Compound & Symmetry & System & Method & Remark & Arrhenius activation energy at 300 °C of the net-transport (not tracer) diffusivity of Re (along b) [eV] & Log10 of the net-transport (not tracer) diffusivity of Re in cm²/s at 100 °C (along b) & Log10 of the net-transport (not tracer) diffusivity of Re in cm²/s at 300 °C (along b) & Log10 of the net-transport (not tracer) diffusivity of Re in cm²/s at 400 °C (along b) & Prefactor of the net-transport (not tracer) diffusivity of Re (along b) [cm²/s] & Activation volume of the net-transport (not tracer) diffusivity of Re (along b) [atomic volumes] \\
\hline
Al6Re & Cmcm & stoichiometric crystal & r²SCAN + transition-state theory with r²SCAN vibrations & this method missed its lab check on diffusion in compounds; a lower path may exist & 4.13 & -54.0 & -34.5 & -29.2 & 60 & -0.95 \\